Computed values

At the RPA+ on r²SCAN's orbitals level, Pt interstitial migration in 3C-CSi (+2 charge state) (remark: this method missed its lab check) shows an E_mig for diffusion in three dimensions of 2.02 eV. According to r²SCAN, vacancy-mediated Cu diffusion on the Ag sublattice in fcc Ag has a barrier to long-range migration in three dimensions of 0.62 eV, a highest saddle-point energy for solute jumps of 0.62 eV, a Q (diffusion) of 1.47 eV, a vacancy formation energy E_f of 0.86 eV and a solute–vacancy pair binding energy (negative = repulsive) of 0.02 eV. As measured, Ag (Fm-3m) has an activation energy of diffusion of 46.1 kcal/mol (for Cu, infinite dilution). At the HSE06 level, Co interstitial migration in ordered zinc-blende GeSi (+1 charge state, unpaired electrons: 2) shows an E_mig for diffusion in three dimensions of 0.76 eV. At the r²SCAN level, He migration by the interstitial mechanism in Ga2O3 (C2/m) (β-phase, charge 0) shows a migration energy along [0 1 0] of 0.60 eV, an upper limit on E_mig for (2 0 -1) in-plane diffusion of 1.45 eV and an upper bound on the 3D migration barrier of 1.87 eV. According to HSE06, Mg migration by the interstitial mechanism in ZnTe (zinc-blende, charge +2) (remark: this method missed its lab check) has an E_mig for diffusion in three dimensions of 0.63 eV. According to r²SCAN, B migration by the interstitial mechanism in Sc2O3 (bixbyite, charge +3) (remark: this method missed its lab check) has an E_mig for diffusion in three dimensions of 2.23 eV. At the r²SCAN level, Na interstitial migration in rutile O2Sn (+1 charge state) (remark: this method missed its lab check) shows a migration energy along the [0 0 1] direction of 0.26 eV. According to HSE06, Mg interstitial migration in zinc-blende CdTe (+2 charge state) has a barrier to long-range migration in three dimensions of 0.62 eV. According to RPA+ on r²SCAN's orbitals, O interstitial migration in β-N4Si3 (neutral) (remark: this method missed its lab check) has a migration energy along the [0 0 1] direction of 1.22 eV. According to HSE06, Ga migration by the vacancy mechanism in Al2O3 (R-3c) (corundum, on Al's site, paired with a vacancy of Al, charge -3) has a barrier to long-range migration in three dimensions of 2.35 eV and a highest saddle-point energy for solute jumps of 2.07 eV. According to r²SCAN, Mo interstitial migration in zircon-type HfO4Si (+2 charge state, unpaired electrons: 2) has a migration energy along [0 0 1] of 1.10 eV and an upper bound on the 3D migration barrier of 3.48 eV. According to r²SCAN, vacancy-mediated Te diffusion on the As sublattice in zinc-blende AsGa (+2 charge state) (remark: The guest and the vacancy have formal charges of one sign, so they may repel, and be kept together only by the definition; The lowest form's or the saddle's largest moves, in the smaller cell and then in HSE06, add up to over 0.8 Å, so HSE06's value is less sure) has a barrier to long-range migration in three dimensions of 2.77 eV.